Computed values

## Na on Ti's site in amorphous Ti42Si8N50, mean over sites
RPBE on r2SCAN geometries results
remark: not checked against measurements; a learned potential made the glass; other atoms move most in some hops; some hops don't start from their lowest state; only 2 sites gave a value; sites were chosen for an easy hop of the host's atom
activation energy of the vacancy hop relative to Ti's own (barrier difference less binding): -0.25 eV

## Si substituted at the Ti position in non-crystalline Ti42Si8N50, avg. over sites
RPBE on r2SCAN geometries results
remark: not checked against measurements; a learned potential made the glass; some hops differ from the host atom's; other atoms move most in some hops; sites were chosen for an easy hop of the host's atom
activation energy of the vacancy hop relative to Ti's own (barrier difference less binding): -0.12 eV

## Ga substituted at the Ti position in non-crystalline Ti42C17N41, avg. over sites
DFT (r2SCAN) results
remark: not checked against measurements; a learned potential made the glass; some hops end in hardly any well; some hops differ from the host atom's; sites were chosen for an easy hop of the host's atom
activation energy of the vacancy hop relative to Ti's own (barrier difference less binding): -1.21 eV

## Cu substituted at the Ti position in non-crystalline Ru50Ti50, avg. over sites
PBEsol on r2SCAN geometries results
remark: the same calculation in r2SCAN missed its lab check; a learned potential made the glass; only 1 site gave a value; sites were chosen for an easy hop of the host's atom
activation energy of the vacancy hop relative to Ti's own (barrier difference less binding): -0.01 eV

## Na on Ti's site in amorphous TiSi, mean over sites
RPBE on r2SCAN geometries results
remark: not checked against measurements; a learned potential made the glass; only 1 site gave a value; sites were chosen for an easy hop of the host's atom
activation energy of the vacancy hop relative to Ti's own (barrier difference less binding): -0.84 eV

## Ru substituted at the Ti position in non-crystalline TiN, avg. over sites
RPBE on r2SCAN geometries results
remark: not checked against measurements; a learned potential made the glass; the electronic state varies in some hops; only 2 sites gave a value; sites were chosen for an easy hop of the host's atom
activation energy of the vacancy hop relative to Ti's own (barrier difference less binding): 0.33 eV